## bare C54-TiSi2(001), reaction [C6H6N]* + MoCl5 → Cl* + [C6H6N]MoCl4 at a full inhibitor layer of aniline (bound by aniline → C6H6N* + H*; 4.5 per nm²), 1.57 nm² cell, gas at 10 Pa
transition-state theory on optB88-vdW//r2SCAN+rVV10 results
remark: not checked against measurements; from a constrained structure, not a true saddle; the adsorbed precursor is ionized, so this holds only at about one per cell; the slab has a lower form; with estimated vibrations
decadic logarithm of the rate coefficient in s⁻¹ for reaction out of the adsorbed state at 400 °C: -4.7

## W (110), bare, reaction [C4H9S]* + SiH(NMe2)3 → NMe2* + [C4H9S]SiH(NMe2)2 (SiH(NMe2)3 = tris(dimethylamino)silane) at a full inhibitor layer of butanethiol (bound by BuSH → C4H9S* + ½ H2; 6.1 per nm²), 10 Pa gas pressure, 1.48 nm² cell
transition-state theory on optB88-vdW//r2SCAN+rVV10 results
remark: not checked against measurements; from a constrained structure, not a true saddle; with estimated vibrations
decadic logarithm of the rate coefficient in s⁻¹ for reaction out of the adsorbed state at 250 °C: -87.0

## β-Si3N4(0001) with 6.0 OH and 6.0 NH per nm², carrying the product of Ru(chd)(CO)3 → Ru(chd)(CO)2* + CO, reaction Ru(chd)(CO)2* + H2 → Ru(chd)(CO)(H2)* + CO, 10 Pa gas pressure, 1.50 nm² cell
transition-state theory on rev-vdW-DF2//r2SCAN+rVV10 results
remark: not checked against measurements; the reference surface relaxed to a lower form; the slab has a lower form; with estimated vibrations
decadic logarithm of the rate coefficient in s⁻¹ for reaction out of the adsorbed state at 250 °C: -5.1

## amorphous HfO<sub>2</sub> with 6.7×10¹⁴ OH/cm², reaction O-H* + Hf(NMe2)4 → O-Hf(NMe2)3* + HNMe2 (Hf(NMe2)4 = tetrakis(dimethylamido)hafnium) at a full inhibitor layer of benzotriazole (bound by benzotriazole + OH* → C6H4N3* + H2O; 4.2 per nm²), less one molecule per cell,, 10 Pa gas pressure, 1.19 nm² cell
transition-state theory on optB88-vdW//r2SCAN+rVV10 results
remark: not checked against measurements; a lower path may exist; a surface atom is drawn up, over an unknown barrier; an unconfirmed saddle; one patch of a glass that a learned potential made; with estimated vibrations
decadic logarithm of the rate coefficient in s⁻¹ for reaction out of the adsorbed state at 250 °C: -11.4

## Cu (111), bare, reaction [C6H6N]* + NiCp2 → C5H5* + [C6H6N]Ni(C5H5) (NiCp2 = bis(cyclopentadienyl)nickel) at a full inhibitor layer of aniline (bound by aniline → C6H6N* + ½ H2; 5.4 per nm²), less one molecule per cell,, 10 Pa gas pressure, 1.48 nm² cell
transition-state theory on rev-vdW-DF2//r2SCAN+rVV10 results
remark: not checked against measurements; a higher saddle may lie on the way; a lower path may exist; an inhibitor lifts off the surface, over an unknown barrier; from a constrained structure, not a true saddle; with estimated vibrations
decadic logarithm of the rate coefficient in s⁻¹ for reaction out of the adsorbed state at 250 °C: -18.6

## bare Ru(0001), reaction HfCp(NMe2)3 → C11H22HfN3* + H* (by C-H scission; HfCp(NMe2)3 = (cyclopentadienyl)tris(dimethylamido)hafnium) at a full inhibitor layer of butyltrihydroxysilane (bound by Si(nBu)(OH)3 → SiC4H11O3* + ½ H2; 5.1 per nm²), 1.57 nm² cell, gas at 10 Pa
transition-state theory on optB88-vdW//r2SCAN+rVV10 results
remark: not checked against measurements; from a constrained structure, not a true saddle; with estimated vibrations
decadic logarithm of the rate coefficient in s⁻¹ for reaction out of the adsorbed state at 250 °C: -57.0

## pristine (100) surface of TiN, reaction Co(CO)3(NO) → Co(CO)2(NO)* + CO*, 10 Pa gas pressure, 1.16 nm² cell
transition-state theory on optB88-vdW//r2SCAN+rVV10 results
remark: r2SCAN+rVV10 missed its lab check on sticking probabilities; from a constrained structure, not a true saddle; its electronic state is in doubt; the adsorbed molecule has a nearly broken bond; with estimated vibrations
decadic logarithm of the rate coefficient in s⁻¹ for reaction out of the adsorbed state at 250 °C: 6.9

## amorphous SiO2 with 4.1 OH per nm², reaction CCTBA → Co2(CO)5(C6H10)* + CO (CCTBA = dicobalt hexacarbonyl tert-butylacetylene), 1.45 nm² cell, gas at 10 Pa
transition-state theory on optB88-vdW//r2SCAN+rVV10 results
remark: r2SCAN+rVV10 missed its lab check on sticking probabilities; an approximate top, which may be no true saddle; an unconfirmed saddle; one patch of a glass that a learned potential made; the saddle may be that of another motion; the slab has a lower form; with estimated vibrations
decadic logarithm of the rate coefficient in s⁻¹ for reaction out of the adsorbed state at 250 °C: -0.2
lg(k<sub>rev</sub>/s⁻¹), T = 250 °C: 10.5
log10 of the reaction probability at 250 °C: -7.7

## bare TaN(100) (cubic, distorted), reaction Hf(NMe2)4 → Hf(NMe2)3* + NMe2* (Hf(NMe2)4 = tetrakis(dimethylamido)hafnium), 10 Pa gas pressure, 1.54 nm² cell
transition-state theory on optB88-vdW//r2SCAN+rVV10 results
remark: r2SCAN+rVV10 missed its lab check on sticking probabilities; a structure isn't fully relaxed; includes a rearrangement of the surface; its electronic state is in doubt; the ideal slab's distortion is peculiar to this cell; with estimated vibrations
decadic logarithm of the rate coefficient in s⁻¹ for reaction out of the adsorbed state at 250 °C: 4.5

## Mo (110), bare, reaction [C4H9S]* + Si(OH)(OtBu)3 → OH* + [C4H9S]Si(OtBu)3 (Si(OH)(OtBu)3 = tris(tert-butoxy)(hydroxy)silane) at a full inhibitor layer of butanethiol (bound by BuSH → C4H9S* + ½ H2; 5.9 per nm²), less one molecule per cell,, 10 Pa gas pressure, 1.54 nm² cell
transition-state theory on optB88-vdW//r2SCAN+rVV10 results
remark: not checked against measurements; a surface atom is drawn up, over an unknown barrier; from a constrained structure, not a true saddle; with estimated vibrations
decadic logarithm of the rate coefficient in s⁻¹ for reaction out of the adsorbed state at 250 °C: -59.3

## Si<sub>0.5</sub>Ge<sub>0.5</sub>(100) surface with each dimer's Si bearing OH and its Ge bearing H, on alternate sides of the dimer row, reaction Ge-H* + Hf(NMe2)4 → Ge-Hf(NMe2)3* + HNMe2 (Hf(NMe2)4 = tetrakis(dimethylamido)hafnium), 10 Pa gas pressure, 1.22 nm² cell
transition-state theory on HSE06-D3(BJ)//r2SCAN+rVV10 results
remark: r2SCAN+rVV10 missed its lab check on sticking probabilities; one random arrangement of the alloy; with estimated vibrations
decadic logarithm of the rate coefficient in s⁻¹ for reaction out of the adsorbed state at 250 °C: 7.3

## amorphous MoO<sub>3</sub> with 4.1 OH/nm² (model of the native oxide on Mo), reaction O-H* + Ru(EtCp)2 → O-Ru(EtCp)* + EtCpH (Ru(EtCp)2 = bis(ethylcyclopentadienyl)ruthenium) at a full inhibitor layer of ethanol (bound by EtOH + OH* → C2H5O* + H2O; 3.4 per nm²), less one molecule per cell,, 10 Pa gas pressure, 1.46 nm² cell
transition-state theory on HSE06-D3(BJ)//r2SCAN+rVV10 results
remark: not checked against measurements; from a constrained structure, not a true saddle; one patch of a glass that a learned potential made; the adsorbed precursor is ionized, so this holds only at about one per cell; with estimated vibrations
decadic logarithm of the rate coefficient in s⁻¹ for reaction out of the adsorbed state at 250 °C: -7.5

## amorphous InGaZnO<sub>4</sub> with 6.9×10¹⁴ OH/cm², reaction [C6H6N]* + Ru(tmm)(CO)3 → [C6H6N]Ru(tmm)(CO)2* + CO (Ru(tmm)(CO)3 = tricarbonyl(trimethylenemethane)ruthenium) at a full inhibitor layer of aniline (bound by aniline + OH* → C6H6N* + H2O; 4.3 per nm²), 10 Pa gas pressure, 1.16 nm² cell
transition-state theory on rev-vdW-DF2//r2SCAN+rVV10 results
remark: not checked against measurements; from a constrained structure, not a true saddle; one patch of a glass that a learned potential made; the slab has a lower form; with estimated vibrations
decadic logarithm of the rate coefficient in s⁻¹ for reaction out of the adsorbed state at 250 °C: -25.3

## wz-CoO(0001) with 5.7 bridging OH nm⁻², as a model of the native oxide on cobalt, reaction Ru(tmm)(CO)3 → Ru(tmm)(CO)2* + CO (Ru(tmm)(CO)3 = tricarbonyl(trimethylenemethane)ruthenium) at a full inhibitor layer of (dimethylamino)trimethylsilane (bound by SiMe3(NMe2) + H* → SiC3H9* + C2H7N; 2.8 per nm²), less one molecule per cell,, 10 Pa gas pressure, 1.40 nm² cell
transition-state theory on rev-vdW-DF2//r2SCAN+rVV10 results
remark: not checked against measurements; this method nearly closes the oxide's gap; with estimated vibrations
decadic logarithm of the rate coefficient in s⁻¹ for reaction out of the adsorbed state at 250 °C: -4.1

## Si(100)-(2×1), with one H on each dimer atom, reaction Mo(NtBu)2(NMe2)2 → MoC12H30N4(H)* (in which the surface's Si-H bond parts, with what it took from the surface in brackets; Mo(NtBu)2(NMe2)2 = bis(tert-butylimido)bis(dimethylamido)molybdenum), 2.36 nm² cell, gas at 10 Pa
transition-state theory on rev-vdW-DF2//r2SCAN+rVV10 results
remark: this method missed its lab check on sticking probabilities; from a constrained structure, not a true saddle; with estimated vibrations
decadic logarithm of the rate coefficient in s⁻¹ for reaction out of the adsorbed state at 250 °C: 9.4